Task: estimate the DFT-PBEsol result for Ta2BaSe6 [P-31m].
Answer: elastic stiffness coefficient c11 70.48 GPa, elastic stiffness coefficient c12 53.77 GPa, elastic stiffness coefficient c13 21.30 GPa, elastic stiffness coefficient c33 34.28 GPa and elastic stiffness coefficient c44 7.78 GPa

Task: estimate the hybrid DFT (HSE06) result for BiSnIn2Co [P3m1].
Answer: softest optical mode frequency at q = 0 (negative if unstable) 53.68 cm^-1

Q: What does rVV10 give for Al2AgCuC2O2Cl8 [P1] (uniaxial strain ∥ [010]: +1.5%, transverse dimensions constant)?
A: The softest optical mode frequency at q = 0 (negative if unstable) is 26.92 cm^-1.

Q: What does MACE-MPA-0 (machine-learned potential) give for ordered Mg1.5Hg0.5MnS3 [P3m1] (remark: not the ground state)?
A: The V/N is 24 Å^3/atom.

Q: What does PET-MAD-S 1.6 (machine-learned potential) give for TaW [Fd-3m]?
A: The E_form is -0.1 eV/atom.

Q: What does hybrid DFT (HSE06) give for ScGaRb2O4 [P2/m]?
A: The θ_D from the mean sound velocity is 457.2 K.

Task: estimate the DFT (r2SCAN) result for VRuCo2 [P4/mmm].
Answer: V/N 12 Å^3/atom

Q: What does DFT-PBEsol give for ordered Sc0.4In0.6N [Imm2]?
A: The calculated smallest direct gap is 1.005 eV.